Simulation summary

compound	case	method	remark	peak absorption cross section at the oxygen K edge (1st peak out of 3) [Mb]	O K-edge XAS peak cross-section (peak 2 of 3) [Mb]	absolute height of the 3rd of 3 oxygen K-edge absorption peaks [Mb]
a-InGaZnO4 obtained at a quenching rate of 3 K ps⁻¹	O atom (neighbours Ga at 1.94 Å (which has 5 O), In at 2.16 Å (5 O), In at 2.16 Å (6 O), Ga at 2.31 Å (5 O)), undefected host, quenched structure no. 1, broadening width 1 eV, energies corrected to reproduce the experimental peak in ZnO	LAK with a full core hole on r2SCAN geometries	not checked against measurements; a learned potential made the glass	0.80	0.93	0.37